We ran the Bethe-Salpeter equation for an X-ray absorption spectrum (on r²SCAN's bands) on tungsten(IV) chloride (WCl4) [C2/m, #12] (element: Cl, site: Cl2) (remark: at one of Cl's 3 sites) and found that its Bethe–Salpeter Cl 1s photoabsorption cross section at the lowest-energy peak is 0.24 Mb.

When Hf9SW4 [P63/mmc, #194] is calculated with r2SCAN meta-GGA, the net spin moment is 0.0 μB/atom.

We ran HSE06+D3 on Al2Os [I4/mmm, #139] and found that its calculated minimum direct band gap is 2.17 eV, its bandgap calculated with spin–orbit coupling (SOC) is 1.07 eV, its density ρ is 10.22 g/cm^3 and its energy relative to competing phases is -123 meV per atom.

When Ac3Se2Sn [C2/c, #15] is calculated with r²SCAN+rVV10, from the optical spectrum, the plasma frequency ωp of the free electrons is 3.19 eV.

We ran r2SCAN meta-GGA on In3Mg2Pd3 [P63/mcm, #193] and found that its average volume per atom is 19 Å3/atom.

When CuLaSTe [P21/c, #14] is calculated with an optimally tuned hybrid (PBE-based), the optimally tuned αSR is 27.8 % and the Wannier function spread (tuning orbital) is 3.55 Å².

When Cu6MoO8 [R-3, #148] is calculated with harmonic phonons (r²SCAN+U, with PBEsol+U's Born charges), the lowest ω_opt(Γ) (r2SCAN+U, < 0 if imaginary) is 155 cm-1, the ω_max(Γ) (r2SCAN+U, no LO-TO splitting) is 626 cm-1, the minimum phonon frequency over cell-doubling q-points calculated with r2SCAN+U (negative values indicate imaginary modes) is 31 cm-1, the r2SCAN+U most negative phonon frequency (0 if no imaginary modes) is 0 cm-1, the maximum phonon frequency ω_max calculated with r²SCAN+U is 646 cm-1 and the ⟨ωph⟩ (r2SCAN+U) is 356 cm-1.

We ran Boltzmann equation in PET-MAD, on a structure that the potential relaxed and DFT didn't on O4Y2 [C2/m, #12] (temperature: 300) and found that its off-diagonal fraction κOD/κL at 300 K (phonon Boltzmann transport, MLFF) is 1.07 %, its fraction of the scattering of heat-carrying phonons arising from four-phonon (4ph) processes at 300 K in a Boltzmann transport calculation with a machine learning interatomic potential (MLIP) is 3.9 %, its mean free path above which phonons carry half of the heat at 300 K (Boltzmann transport, machine-learned potential) is 35.9 nm, its a-axis lattice thermal conductivity at 300 K (BTE, machine-learned potential) is 18.58 W m⁻¹ K⁻¹, its κ_lat along the b axis at 300 K from the phonon Boltzmann equation with a machine-learned potential is 18.05 W m⁻¹ K⁻¹ and its κL along c at 300 K (MLIP-BTE) is 14.45 W m⁻¹ K⁻¹.